First-principles data

When a 4-atom Al cluster on bare Si(100), with buckled dimers (p(2×2)) (lowest form found, unreacted with the surface) is calculated with rev-vdW-DF2 (remark: the same calculation in r2SCAN+rVV10 missed its lab check; the flat form isn't level), the island binding energy per atom with respect to well-separated adatoms (> 0 if bound) is 0.39 eV, the binding energy of one atom to the rest of the adsorbed cluster, relative to an isolated adatom (positive if bound) is -0.02 eV, the E$_{form}$ per atom (vs. bulk metal) is 0.01 eV, the E$_{b}$/n relative to isolated gas-phase atoms (positive = bound) is 3.34 eV and the energy to split into supported clusters of 2 and 2 atoms is -0.48 eV.
When a 4-atom Ag cluster on a free monolayer of MoS2, with one top S in 16 missing (lowest form found, unreacted with the surface) is calculated with rev-vdW-DF2 (remark: the same calculation in r2SCAN+rVV10 missed its lab check; each separated part has a vacancy of its own), the island binding energy per atom with respect to well-separated adatoms (> 0 if bound) is -0.42 eV, the binding energy of one atom to the rest of the adsorbed cluster, relative to an isolated adatom (positive if bound) is -0.66 eV and the energy to split into supported clusters of 2 and 2 atoms is 0.61 eV.